Calculations on the reaction O-GaMe2* + tBuOH → O-GaMe(OtBu)* + CH4 (co-reactant's ligand exchange; following O-H* + GaMe3 → O-GaMe2* + CH4; the grafted Ga is bonded to one O and one OH of the surface) on α-cristobalite SiO2(101) with 4.9 single silanols per nm² (1.63 nm² cell) with RPBE//r2SCAN+rVV10 (remark: r2SCAN+rVV10 missed its lab check on barriers) yield an activation barrier (from the adsorbed state) of 1.21 eV, a transition-state energy (relative to the separated reactants) of 0.99 eV and a reverse barrier (from the adsorbed products) of 1.40 eV.